[PBE0-D3(BJ) on r²SCAN+rVV10 geometries] glassy Ga2O3, one Kr atom, at one cell's bottleneck, in a ring of 6 Ga and 6 O atoms, centred 1.69 Å from the nearest atom of the undisturbed glass, closest contact Kr to O 2.55 Å (remark: not checked against measurements; a learned potential made the glass; bonds of the glass change): barrier to permeation (highest point of the easiest path through the glass, relative to the free gas) = 4.63 eV, barrier to diffusion (highest point of the easiest path through the glass, relative to the lowest site) = 3.27 eV
[rev-vdW-DF2] Ge(001)-(2×1) surface terminated with chlorine except at the reaction site, band of the bend of GeH bonded to three Ge (2 modes per cell) at the reacting site after the step SiH4(g) → SiH3* + H* (at the two atoms of one dimer (bare Ge and bare Ge)), 2.6 nm² per periodic cell (remark: the product may have lower forms): harmonic wavenumber (intensity-weighted mean) = 510 cm-1
[HSE06 ΔSCF on r²SCAN+rVV10 geometries] clean m-HfO2(001), O atom (bonded to Ru, and to 2 Hf of the surface; one of 2 alike) of intact adsorbed RuO4, at a coverage of 0.95/nm² (remark: its lab check passed, but had no case like this; the surface is metastable, as it has a lower form; a bond of the surface opens): core-level O 1s binding energy (from the vacuum level of the adsorbate-free surface, calibrated to one measured line) = 536.61 eV, core-level O 1s binding-energy shift (relative to the substrate's own line) = 0.56 eV
[r²SCAN+rVV10 on rescaled rev-vdW-DF2 geometries] Ru_Si in Ti5Si3(0001) (top surface layer, Si/Ti-terminated) (remark: the same calculation in rev-vdW-DF2 missed its lab check on pure metals; the slab may have a lower magnetic state): substitution energy (Ru taken from solid Ru, Si returned to solid Si) = 1.34 eV
[r²SCAN+rVV10] Pca2₁ Hf0.5Zr0.5O2 with Al on 9.38% and V on 9.38% of the cation sites, stress-free, one Hf13Zr13Al3V3O64 SQS, monodomain, 1 = long axis, 3 = polarization direction with fluorite as the nonpolar reference (remark: not checked against measurements): piezoelectric constant e31 = -4.99 C/m², piezoelectric constant e32 = -2.96 C/m², piezoelectric constant e15 = -1.75 C/m², piezoelectric constant e24 = 0.87 C/m²
[ωB97M-V//ωB97X-D3(BJ)] gas-phase protolysis Rh(EtCp)(chd) + N2H4 → Rh(NH2NH)(chd) + EtCpH, EtCpH: 1-ethylcyclopentadiene, chd: 1,3-cyclohexadiene (remark: this method missed its lab check on transition metals' reaction enthalpies): reaction enthalpy at 298 K = 150.4 kJ/mol, Gibbs energy of reaction at 100 °C and 1 bar = 140.6 kJ/mol, Gibbs energy of reaction at 200 °C and 1 bar = 137.7 kJ/mol, Gibbs energy of reaction at 300 °C and 1 bar = 134.7 kJ/mol, Gibbs energy of reaction at 400 °C and 1 bar = 131.6 kJ/mol
[r²SCAN+rVV10] Nd-doped antipolar orthorhombic Pbca ZrO2 with 6.25% Nd on the cation sites and 1.56% charge-compensating O vacancies on the O sites, on a (001) polar-phase template at +2% epitaxial strain, in its own energetically favored orientation, one Zr30Nd2O63 quasirandom configuration: volume per cation site = 34.86 Å³, mean in-plane stress (positive if tensile) = 6.4 GPa
[harmonic transition-state theory on r²SCAN+rVV10//rev-vdW-DF2] reaction TiCpCl3* → TiCl3* + (Cp)* on Al-terminated γ-TiAl(110) precovered with 7.3 Cl per nm², slab cell with a surface area of 1.37 nm² (remark: the same calculation in rev-vdW-DF2 missed its lab check on clean surfaces' barriers; the surface itself rearranges; the energy of spin polarization is rev-vdW-DF2's; the program warned about an electronic state; counts from the reactant's rearranged layer; the search may have missed a lower arrangement of the layer; may include a further rebuilding of the surface; the layer is metastable; a lower path may have been missed; only an estimate, as no saddle converged; the slab's lower magnetic state isn't used; may be too fast, as any rise to the separated fragments isn't counted): log10 of the reaction probability per collision from the gas (300 °C, if the layer doesn't block it) = -17.1
[DFT (PBEsol)] silver interfacial diffusion at the coincidence-lattice interface of Cu(111) against O-terminated SiO2 α-quartz (0001), 4:1 coincidence cell, rotation angle 0°, SiO2 strained by 2.8% and 2.8% (remark: the same calculation in r2SCAN missed its lab check; an idealized interface): energy of the substitutional Ag above the most stable state of Ag there = 0.17 eV, energy of the pair of substitutional Ag and a vacancy on Cu sites above the most stable state of Ag there = 0.00 eV, energy of the Ag interstitial or interstitialcy above the most stable state of Ag there = 0.59 eV
[r²SCAN+rVV10] polar Pca2₁ phase of Hf0.5Zr0.5O2 with 12.5 cat.% Y and compensating vacancies on 3.12% of O sites, (001) epitaxial film, 0% biaxial strain, alloy modeled by one Hf14Zr14Y4O62 SQS, polarization reversal of 32 formula units along the lowest path found without constraints: volume per cation site (at the transition state) = 34.63 Å³, theoretical band gap (at the transition state) = 3.97 eV
[TASK] Sn on Ga's site with added H near the interface of amorphous SiO2 on β-Ga2O3(-201), depth 2.6 Å in β-Ga2O3 (from interface 1) (remark: one site in one model; shallow levels aren't counted; includes a wider rearrangement of the stack; its depth differs with its charge): stable charge with the Fermi level at the VBM of β-Ga2O3 = 2 e, stable charge with the Fermi level at the CBM of β-Ga2O3 = 0.00 e
[PBE0-D3(BJ)/SMD//B3LYP-D4] Ge–Si bond cleavage in GeH(SiH3)2-SiH3 (a cluster model of SiGe) by aqueous F⁻ in the presence of NH4⁺, direct mechanism with no adduct intermediate, 3 additional explicit waters, preformed etchant complex at 1 mol/L (remark: this method missed its lab check; the change with temperature is unreliable; ωB97M-V's barriers for Ge and SiGe are far above those from measured etch rates): log10 of the Eyring rate per bond in s⁻¹ (80 °C, 1 mol/L of preassociated etchant) = -15.5
[r²SCAN+rVV10] OH-terminated α-cristobalite SiO2(101) with 4.9 single Si-OH groups per nm², band of the umbrella of CH3 bonded to Si (3 modes per cell) at the reacting site before the step O-SiMe3* + HfCl4 → O-HfCl3* + SiMe3Cl (earlier: SiMe3(NMe2) binds at O-H and loses NMe2 as HNMe2), 1.6 nm² per periodic cell (remark: such values missed their lab check in r2SCAN+rVV10): harmonic wavenumber of the band's lowest mode = 1268 cm-1, harmonic wavenumber of the band's highest mode = 1279 cm-1
[PBEsol (partly with r²SCAN force constants) + T-matrix] 3C-SiC in F-43m, Fe on C's site, charge +3, 3 unpaired electrons, Fe relaxed off the site, like an interstitial beside a vacancy (remark: not checked against measurements; the defect's scattering is probably a little low; a charged defect's resonance can depend on the cell's size; leaves out scattering by the defect's spin or reorientation; from a small supercell, whose images affect the defect strongly): lowest resonant phonon-scattering frequency (sharp or broad, from the scattering phase shifts) = 4.1 THz
[RPBE//rev-vdW-DF2] Ru(acac)2(CO)2 adsorbed on Ru(10-15) precovered with 5.9 Si per nm², 1.69 nm² cell, acac: acetylacetonate (remark: the same calculation in rev-vdW-DF2 missed its lab check on clean surfaces): adsorption energy (negative if bound) = 0.88 eV
[HSE06-D3(BJ)//r²SCAN+rVV10] (10-10) face of GaN with all outermost Ga singly NH2-terminated and all outermost N singly H-terminated, reaction N-H* + SiH3(NiPr2) → N-SiH3* + HNiPr2 (first ligand exchange), A_cell = 0.99 nm²: theoretical gap of the thin slab with its surface states (before the step) = 3.57 eV, highest occupied level of the slab (before the step, relative to vacuum) = -5.75 eV, lowest unoccupied level of the slab (before the step, relative to vacuum) = -2.18 eV, theoretical gap of the thin slab with its surface states (after the step, with any gaseous product gone) = 3.58 eV, highest occupied level of the slab (after the step, with any gaseous product gone, relative to vacuum) = -5.98 eV, lowest unoccupied level of the slab (after the step, with any gaseous product gone, relative to vacuum) = -2.40 eV